DFT results

Task: estimate the DFT-r2SCAN result for NbSiP (I4/mmm).
Answer: perceptual lightness L* 73, CIELAB a* (+ red, − green) 2, CIELAB yellow-blue coordinate b* 3 and chroma (C*ab) 3

Q: What does DFT-r2SCAN give for Pt₂PdMg₃ (Cmmm)?
A: The perceptual lightness L* is 83, the CIELAB a* (+ red, − green) is 3, the CIELAB yellow-blue coordinate b* is 2 and the chroma (C*ab) is 4.

Q: What does DFT-r2SCAN give for Mg₅La₃ (Cmmm)?
A: The perceptual lightness L* is 81, the CIELAB a* (+ red, − green) is -1, the CIELAB yellow-blue coordinate b* is 4 and the chroma (C*ab) is 5.

Task: estimate the DFT-r2SCAN result for NiZrSi₂ (Immm).
Answer: perceptual lightness L* 76, CIELAB a* (+ red, − green) 1, CIELAB yellow-blue coordinate b* 1 and chroma (C*ab) 1

Q: What does r2SCAN+rVV10 give for BiZnAu (R3̄m)?
A: The perceptual lightness L* is 89, the CIELAB a* (+ red, − green) is -1, the CIELAB yellow-blue coordinate b* is -1 and the chroma (C*ab) is 1.

Task: estimate the DFT-r2SCAN result for Ga₁₆Co₃Zr₄ (P4/mmm).
Answer: perceptual lightness L* 78, CIELAB a* (+ red, − green) 3, CIELAB yellow-blue coordinate b* 2 and chroma (C*ab) 4

Task: estimate the DFT-r2SCAN result for Sn₂PdIrLa (P2₁/m).
Answer: perceptual lightness L* 72, CIELAB a* (+ red, − green) 3, CIELAB yellow-blue coordinate b* 5 and chroma (C*ab) 6

Q: What does DFT-r2SCAN give for ZnPt₃Y₂ (P6₃/mmc)?
A: The perceptual lightness L* is 78, the CIELAB a* (+ red, − green) is -2, the CIELAB yellow-blue coordinate b* is -1 and the chroma (C*ab) is 2.